Calculated properties

We ran GGA-PBEsol on the (100) NbReGe4 surface (C2/m, #12) (thickness t = 12.4 Å) and found that its mean nearest-neighbour distance is 2.635 Å, its slab thickness d between the centres of the outermost atoms is 11.33 Å and its shortest nearest-neighbor distance is 2.577 Å.
When the (100) NiFe surface (C2/m, #12) (thickness t = 4.1 Å) is calculated with GGA-PBEsol, the mean nearest-neighbour distance is 2.388 Å, the slab thickness d between the centres of the outermost atoms is 2.123 Å and the shortest nearest-neighbor distance is 2.388 Å.
We ran GGA-PBE on the (010) ordered Hf0.5Zr0.5O2 surface (P21/m, #11) (thickness t = 5.4 Å) and found that its mean nearest-neighbour distance is 2.061 Å, its slab thickness d between the centres of the outermost atoms is 4.821 Å and its shortest nearest-neighbor distance is 1.996 Å.
When the (110) NaCl surface (thickness t = 9.9 Å) is calculated with GGA-PBEsol, the mean nearest-neighbour distance is 2.735 Å, the slab thickness d between the centres of the outermost atoms is 7.945 Å and the shortest nearest-neighbor distance is 2.689 Å.